Simulation summary

When the reaction O-H* + BuCCH → O-(BuCCH·H)* (BuCCH = 1-hexyne) on amorphous Al2O3 with 7.2 OH/nm² (1.11 nm² supercell) is calculated with optB88-vdW//r2SCAN+rVV10 (remark: r2SCAN+rVV10 missed its lab check on barriers; includes a surface proton's move; one patch of a glass that a learned potential made; other bonds change too; the slab has a lower form), the activation energy Ea referenced to the adsorbed state is 1.43 eV. We ran PW6B95-D3(BJ)//ωB97X-D3(BJ) on the gas-phase reaction SiCl3(CH2CH2CH3) + Si(NH2)3 → SiCl2(CH2CH2CH3) + SiCl(NH2)3 (second reactant: a molecular model of a K centre, which is a threefold Si with an unpaired electron; surface modeled: silicon nitride) (remark: not checked against measurements) and found that its activation enthalpy at 298 K relative to the separated reactants on the doublet surface is 22.4 kJ mol⁻¹. We ran r2SCAN ΔSCF on an O atom (neighbours Ga at 1.89 Å (which has 5 O), Zn at 1.97 Å (4 O), In at 2.02 Å (4 O); 3.06 Å from the defect) at an O vacancy holding two H (charge 0; as two H on metals; the missing O was bonded to 2 In, 1 Ga and 1 Zn; nearest metals In at 1.6 Å, Ga at 1.8 Å, Zn at 2.7 Å, In at 3.3 Å and Ga at 3.8 Å) in amorphous In-Ga-Zn oxide (In:Ga:Zn = 1:3:2) (remark: not checked against measurements; a learned potential made the glass; the structure isn't a minimum in HSE06; includes a lasting rearrangement of the glass) and found that its ΔBE(O 1s) relative to the O mean in the defect-free film is -0.43 eV. When substitutional S on the Hf site in freestanding 1T-HfS2 monolayer is calculated with DFT-HSE06 (remark: one charge is never the lowest in HSE06 (negative U); such values missed their lab check), the acceptor level (0/-1) above Ev is 1.95 eV, the acceptor level (0/-1) below Ec is 0.23 eV, the charge-state transition energy E(0/-1) on the absolute vacuum scale is -5.10 eV, the double acceptor level (-1/-2) above Ev is 1.90 eV, the double acceptor level (-1/-2) below Ec is 0.28 eV and the charge-state transition energy E(-1/-2) on the absolute vacuum scale is -5.16 eV.